1. Sc<sub>6</sub>Pt<sub>2</sub>Ga (#71): r2SCAN free-carrier plasma energy without interband screening 1.61 eV, lowest principal unscreened plasma frequency 1.41 eV, lowest plasmon energy 13.22 eV, plasmonic quality factor −ε<sub>1</sub>/ε<sub>2</sub> at 633 nm 0.15, solar absorptance at zero transmittance 44 %, light transmittance τ<sub>v</sub> of a 10 nm layer 28 %